Calculated properties

[MS2] tetragonal C4HfSi3 (#115) (remark: doubtful): direction-averaged hole mass m_h (harmonic mean) = 0.782 mₑ
[optB88-vdW] cubic BaO3Ti (remark: doubtful): direction-averaged hole mass m_h (harmonic mean) = 1.136 mₑ